| compound | case | method | remark | result |
|---|---|---|---|---|
| amorphous SiO2 with 4.1 OH per nm² | O atom (bonded to C and Hf; one of 3 alike) of intact adsorbed Hf(OMe)4, coverage 0.69 per nm² | PBEsol ΔSCF on r2SCAN+rVV10 geometries | its lab check passed, but had no case like this; one small patch, and a learned potential made the glass; the surface is metastable, as it has a lower form | O 1s binding energy (referenced to the vacuum level of the adsorbate-free surface, calibrated to one measured line) 536.86 eV; O 1s binding energy shift relative to the substrate peak -1.30 eV |
| reaction intermediate of WO2Cl2 + BH3 → WH(O)2Cl + BH2Cl (ligand exchange, gas phase) | singlet, whose only reacting bonds are the old W-Cl and the new W-H, off the path | ωB97X-D3(BJ) | - | d(W–Cl) for the bond broken by the reaction 2.29 angstrom; Mayer bond order of the W–Cl bond broken in the reaction 1.03; d(B–H) for the bond broken by the reaction 2.95 angstrom; Mayer bond order of the B–H bond broken in the reaction 0.00; W–H distance (bond formed in the reaction) 1.70 angstrom; W–H Mayer BO (bond made in the reaction) 0.94 |
| amorphous In-Ga-Zn oxide (In:Ga:Zn = 5:1:6) | O atom (neighbours Zn at 1.93 Å (which has 4 O), Zn at 1.94 Å (5 O), Zn at 1.94 Å (4 O), Zn at 2.10 Å (5 O)), defect-free, quenched sample 1, 1 eV broadening, energy scale calibrated to ZnO's measured peak | r2SCAN with half a core hole | not checked against measurements; a learned potential made the glass | peak absorption cross section at the oxygen K edge (1st peak out of 3) 1.22 Mb; maximum cross-section σ_max of O K-edge absorption peak 2 of 3 1.37 Mb; σ_abs at the 3rd of 3 O K-edge peaks 0.62 Mb |
| gas-phase dissociation MgCl(NMe2)⁺ → Mg(NMe2)⁺ + Cl | - | ωB97M-V//ωB97X-D3(BJ) | not checked against measurements; a ground state's spin is unsure | dissociation energy (T = 0 K) 4.17 eV |